Computed values

trigonal ZrMo3V2N6 [P3m1] / PET-OMat-S (machine-learned potential) / elastic stiffness c44: 234.6 GPa / ν (Hill average): 0.230 / polycrystalline longitudinal sound velocity: 8.527 km/s / polycrystalline transverse sound velocity: 5.053 km/s / Debye temperature ΘD from the average sound velocity: 773.8 K
tetragonal Ti2NbMn3 [P4/mmm] / PET-OMat-S (machine-learned potential) / elastic stiffness c44: 46.45 GPa / ν (Hill average): 0.333 / polycrystalline longitudinal sound velocity: 6.000 km/s / polycrystalline transverse sound velocity: 3.004 km/s / Debye temperature ΘD from the average sound velocity: 419.3 K
rhombohedral SrTiH4 [R-3m] / PET-MAD-S 1.6 (machine-learned potential) / elastic stiffness c44: 52.88 GPa / ν (Hill average): 0.223 / polycrystalline longitudinal sound velocity: 5.889 km/s / polycrystalline transverse sound velocity: 3.515 km/s / Debye temperature ΘD from the average sound velocity: 525.7 K
rhombohedral In3ScO6 [R-3], with the lattice vectors of Y3ScO6 / MACE-MPA-0 (machine-learned potential) / elastic stiffness c44: 58.41 GPa / ν (Hill average): 0.285 / polycrystalline longitudinal sound velocity: 5.278 km/s / polycrystalline transverse sound velocity: 2.894 km/s / Debye temperature ΘD from the average sound velocity: 394.0 K